Calculated properties

strontium magnesium cobalt oxide (Sr3MgCoO6) (R-3c) (double counting: following, kelvin: 600) was studied in PBEsol+DMFT at 600 K, where its magnetic-ion contribution to the states at the poorer edge of that gap equals 76 %.
Within PBEsol+DMFT at 600 K, lithium manganese chromium oxide (LiMn3CrO8) (R3m) is found to have a magnetic-ion contribution to the states at the poorer edge of that gap of 39 %.